Computed values

AlMe3 adsorbed on hydroxylated hexagonal La2O3(0001), with 10.0 OH per nm², coverage 0.83 per nm², intact by RPA@PBEsol//r2SCAN+rVV10 (remark: not checked against measurements; one of several forms of this termination; counts from the monomer, though the vapour can be largely dimers; the surface is metastable, as it has a lower form; a bond of the surface opens) => E_ads (negative for stable adsorption) -1.99 eV
hexagonal cobalt [P6₃/mmc], relaxed [21̄1̄0] tensile loading at a fixed hydrostatic pressure of 8 GPa, with the pressurized crystal as the stress and strain reference by DFT (PBEsol) => strain perpendicular to both the pulling direction and [0001] at 10% axial extension -4.6 %
SiH3N(CH3)2 adsorbed on Si-terminated Mo3Si(110) by rev-vdW-DF2 => ΔE_ZPE upon adsorption 0.04 eV, net adsorbate charge (Bader partitioning of the electron density) -0.57 e, ΔWF on adsorption, 1.35 nm² per adsorbate -0.69 eV, maximum harmonic vibrational wavenumber of the adsorbate 3030 cm-1
isolated K atom on substrate-free 1H-WS₂ single layer with two side-by-side through-thickness S divacancies by HSE06+rVV10 on r2SCAN+rVV10 geometries (remark: the same calculation in r2SCAN+rVV10 missed its lab check) => adsorption energy at the most stable site, relative to the isolated atom (positive = bound) 3.07 eV, relative energy of the permeation transition state (reference: isolated atom) 2.34 eV, energy change from an adatom on the pristine sheet to the most stable site -1.67 eV, ΔETS for passing through the sheet (ref. adatom on pristine sheet) 3.74 eV
monoclinic hafnium dioxide [P2₁/c], strontium replacing hafnium (Sr_Hf), spin magnetic moments of 0 and 1 μB in charge states 0 and -1, respectively, metastable in charge state 0 by DFT (r2SCAN) (remark: one charge is never the lowest (negative U); such values missed their lab check) => effective phonon energy at charge 0, 0/-1 configuration coordinate 39 meV, structural relaxation energy of the q = -1 state from the atomic positions of the q = 0 state 3.93 eV, Huang–Rhys factor S for relaxation in charge state -1 from the geometry of charge state 0 140, effective phonon energy at charge -1, 0/-1 configuration coordinate 26 meV
coincidence interface of IrAl(110) with Ta-terminated WC-type TaN(0001), 9:16 supercell match, relative rotation 5.9°, with the strain (-0.4% and -4.2%) applied to TaN by DFT (r2SCAN) (remark: not checked against measurements; an idealized interface; the partner is strained, as a thick film wouldn't be) => work of separation for cleavage within the IrAl, with its interfacial layer left attached 3.9 J m-2
SiO₂ (amorphous, dried, strained and exposed Si, free OH: 1.4/nm²), intact adsorbed imidazole, surface coverage 0.69 nm⁻² by r2SCAN on r2SCAN+rVV10 geometries (remark: one small patch, and a learned potential made the glass; the surface is metastable, as it has a lower form) => ΔE_vac relative to the adsorbate-free surface -1.60 eV
SiH3Me adsorbed on bare Cu(111), molecular adsorption, coverage 1.14 nm⁻² by r2SCAN+rVV10 => energy cost of deforming the surface to its adsorbed geometry 0.06 eV, energy cost of distorting the adsorbate from its free geometry to its adsorbed geometry 1.44 eV, interaction energy between the distorted adsorbate and distorted surface -2.18 eV, change in nonlocal dispersion energy on adsorption -0.33 eV
amorphous indium zinc oxide with an atomic In:Zn ratio of 1:3, O atom (bonded to 1 In and 3 Zn; 2.82 Å from the defect) at interstitial H (charge -1; as a hydroxyl; nearest metals In at 2.4 Å, Zn at 2.5 Å, Zn at 2.6 Å, Zn at 2.8 Å and Zn at 2.9 Å) by LAK on r2SCAN geometries (remark: such values missed their lab check; a learned potential made the glass; it may ionize in a larger cell; metals trap two of the electrons, and in HSE06 such forms are almost never as stable as charge +1; includes a lasting rearrangement of the glass) => ¹⁷O quadrupole coupling C_Q (eQV_zz/h) 1.21 MHz
WO3 [P21/c], Hf on W's site, in the growth that favours it most, with chemical potentials relative to the elements of -9.21 eV for Hf and -5.96 eV for W by r2SCAN with HSE06 band edges (remark: not checked against measurements) => formation energy at the VBM for charge state +2 1.69 eV, formation energy at the VBM for charge state +1 2.40 eV, formation energy at the VBM for charge state -1 4.85 eV, formation energy at the VBM for charge state -2 5.87 eV, formation energy (EF = Eg/2) 2.76 eV
one aluminum atom incorporated in delta-phase Ni₂Si at the nickel lattice site 0.7 Å below the (100) surface terminated by nickel, off-site relaxation of Al, indices for a cell with b < a < c by r2SCAN+rVV10 on rescaled rev-vdW-DF2 geometries (remark: the same calculation in rev-vdW-DF2 missed its lab check on pure metals; the clean slab may be magnetic) => energy to replace one nickel atom with aluminum, using solid aluminum and ferromagnetic solid nickel as reservoirs 0.13 eV
brookite (TiO₂)_16 cell with 1 O missing and 1 Ca occupying Ti positions, energetically preferred among sampled configurations, mechanically free, P1 structure by r2SCAN+rVV10 (remark: not checked against measurements; the brookite cell's phonons weren't tested) => average Ti–ligand bond length 1.928 Å, effective number of nearest neighbors around Ti 5.4, average Ca–ligand bond length 2.263 Å, effective number of nearest neighbors around Ca 5.8
HCl/TaSi₂(101̄2) (Si-terminated) by detailed balance with unit sticking on rev-vdW-DF2 (remark: this method missed its lab check on binding energies) => log10 k_des(200 °C) in s⁻¹ 11.7, log10 k_des(300 °C) in s⁻¹ 12.0, log10 k_des(400 °C) in s⁻¹ 12.2
CH₃OH(a) → CH₃(a) + OH(a) on the tungsten (110) surface by rev-vdW-DF2 (remark: this method missed its lab check; a structure isn't fully relaxed) => activation energy (Ea) relative to the adsorbed reactant state 1.04 eV, ETS − E(gas-phase reactant) 0.14 eV
SiH₂I₂/hydroxylated α-Al₂O₃(0001), bridging OH density 15.3 nm⁻², molecular adsorption, coverage 0.73 nm⁻² by RPBE-D3//r2SCAN+rVV10 (remark: not checked against measurements) => E_ads (negative for stable adsorption) -0.70 eV
(0001) face of ruthenium with 25% of its hcp hollows filled by oxygen in a 2×2 superstructure, W atom (bonded to 6 F, and to O of the surface) of intact adsorbed WF6, surface coverage 0.99 nm⁻² by r2SCAN ΔSCF on r2SCAN+rVV10 geometries (remark: its lab check passed, but had no case like this; partly dissociated, with a bond stretched by over 18%; its calibration, in a metal, may not carry over; a bond of the surface opens; less sure for a transition metal in a compound) => binding energy Eb of the tungsten 4f7/2 level with respect to the Fermi energy after calibration to one experimental line 34.88 eV
SiGe (F-43m) with Sb on 3.7% of the Si sites (8.7×10²⁰ cm⁻³), ordered alloy, periodic array of neutral dopants, at the undoped r2SCAN lattice, no spin-orbit coupling by LAK on r2SCAN geometries (remark: not checked against measurements) => electron Fermi energy (EF − Ec) from the unperturbed host band structure at the same carrier concentration 0.252 eV, density of states at the Fermi energy for a rigid-band model of the pristine host with equal electron density 5.5e+21 per eV per cm³
H-passivated Si(100)-2×1 with each dimer atom bonded to one H, reaction Si-H* + MoCl5 → Si-MoCl4* + HCl at a full inhibitor layer of butylphosphonic acid (bound by BuPO3H2 + H* → PC4H10O3* + H2; 5.1 per nm²), less one molecule per cell,, surface cell area 1.18 nm² by r2SCAN+rVV10 (remark: not checked against measurements; the separated products may be too high) => E(separated products) − E(separated reactants) 0.86 eV
fragmentation of adsorbed Ru(CO)₃ into Ru(CO)₂ and CO adspecies on Al-terminated RuAl(100) by rev-vdW-DF2 (remark: this method missed its lab check) => activation energy (Ea) relative to the adsorbed reactant state 1.55 eV
an isolated pair of neutral Na and Mo atoms, lowest electronic state found, classical scattering by the repulsive part of the potential, by centre-of-mass energy by scalar-relativistic ωB97M-V (remark: not checked against measurements) => elastic momentum-transfer cross section Qm at 100 eV 3.47 Å², elastic momentum-transfer cross section Qm at 300 eV 1.92 Å², elastic momentum-transfer cross section Qm at 1000 eV 0.954 Å², elastic momentum-transfer cross section Qm at 3000 eV 0.447 Å²
gas-phase dissociation Ru(allyl)2(CO)⁻ → Ru(allyl)2⁻ + CO by ωB97M-V//ωB97X-D3(BJ) (remark: not checked against measurements; far from the other functionals) => energy change on dissociation at 0 K 1.37 eV
Si₀.₅Ge₀.₅(100)-(2×1) surface, each dimer atom capped by one H, etch step H2O2(g) → H2O (near the surface, with no covalent bond to it) + O (on its neighbour Si and a further Si), with the surface's Si-Si parted (the first reaction of H2O2 near the Ge-Si back bond of (*Si)2(*SiH)GeH), at a site where one Si atom starts bonded to Si at 2.35, Ge at 2.38, Ge at 2.40, Ge at 2.41 Å, 1.22 nm² cell by r2SCAN+rVV10 (remark: not checked against measurements; one random arrangement of the alloy) => adsorption energy before reaction (negative if bound) -0.30 eV, energy of reaction, separated reactants to product -5.09 eV
NiSi [Pnma], Na migration by the vacancy mechanism, on Si's site, paired with a vacancy of Si, axes b < a < c by DFT (r2SCAN) (remark: this method missed its lab check) => diffusion activation energy at constant vacancy concentration 1.47 eV
monoclinic HfO2(001) between TiN(111) electrodes, Ti atom (bonded to 3 N at 2.04 to 2.07 Å and 1 Hf at 2.87 Å; in the electrode's outer plane) in a stack by LAK ΔSCF on r2SCAN geometries (remark: atoms' shifts narrowly missed their lab check; one small model of the interface) => binding energy of the titanium 2p3/2 core level from the Fermi energy, calibrated using one experimental line 453.98 eV, Ti 2p CLS vs. mean BE inside the electrode -1.10 eV